Computed values

According to MPB, on r2SCAN+rVV10 with the gap of HSE06, rhombohedral ordered Hg0.5Zn0.5Se0.5S0.5 in R3m, rhombohedral (gap: HSE06, wavelength: 2000, height: 310) has a minimum center-to-center spacing of two waveguides at a wavelength of 2000 nm of 1905 nm.